Calculated properties

## theta-TaN, N vacancy migration, path: the easiest
r2SCAN on a learned potential's paths results
E_mig: 4.21 eV

## Ca4MnF10 [R-3m], (10-11) surface, ending in F over F, Ca, F, Ca, F, F and Mn
r2SCAN+U results
calculated surface bandgap E_g: 4.78 eV

## AlTaO4 [Pbcn], interstitial H
r2SCAN with HSE06 band edges results
remark: further charges may be stable
number of unpaired electrons per defect of charge +1: 0.00
number of unpaired electrons per defect of charge 0: 1

## Ag2Ga2Te3Se [C2], Ga-on-Ag antisite defect
r2SCAN+rVV10 with HSE06 band edges results
remark: further charges may be stable
number of unpaired electrons per defect of charge +2: 0.00
number of unpaired electrons per defect of charge +1: 1
number of unpaired electrons per defect of charge 0: 0.00